Computed values

An ordered monolayer of the phosphonic acid C7H9O3P (R-PO(OH)2 → RPO3H* + ½ H2, R = benzyl) on Pt(111) (clean surface) was studied in BEEF-vdW on rev-vdW-DF2 geometries (remark: this kind of calculation missed its lab check; at one density or more, includes a rearrangement of the surface), where its surface coverage that minimizes the energy per molecule (out of 3.75, 4.28 and 5) equals 3.75 molecules/nm².